crystal, symmetry, functional, result
C7H7BO3, C2/c, r2SCAN+rVV10, mean Bader basin volume (C) 10.5 Å³; mean Bader basin volume (H) 4.9 Å³; mean Bader basin volume (B) 2.0 Å³; mean Bader basin volume (O) 18.7 Å³
Mo4Y4O11, No. 55, r2SCAN+U, shear modulus 61.0 GPa; Young's modulus 159 GPa; Poisson ratio 0.31; density 6.08 g/cm³; hydrostatic bulk modulus 136 GPa; universal anisotropy index 0.57
HfI3, No. 193, r2SCAN+rVV10, bulk modulus 16 GPa
CeCl3·7H2O, No. 2, r2SCAN+rVV10, site moments (Ce) 0.96 μB
GaRhNiLa, No. 160, DFT-r2SCAN, reflectance (450 nm) 51 %; reflectance (550 nm) 60 %; reflectance (633 nm) 55 %; reflectance (650 nm) 54 %
Fe2CaP2, No. 139, DFT-r2SCAN, absorption of a small sphere in water (400 to 700 nm) 19 μm²/μm³; absorption of a small sphere in water (700 to 1350 nm) 4.8 μm²/μm³
Pt2PdMg8, No. 71, DFT-r2SCAN, absorption of a small sphere in water (400 to 700 nm) 25 μm²/μm³; absorption of a small sphere in water (700 to 1350 nm) 2.9 μm²/μm³
Cu2Tl2S3, No. 62, r2SCAN shifted to the HSE06 gap, calculated onset above band gap 0.05 eV; onset of direct absorption at 10 per μm 1.41 eV; direct absorption at 589 nm 32 per μm; efficiency of an ideal solar cell 0.5 μm thick by direct absorption 26.8 %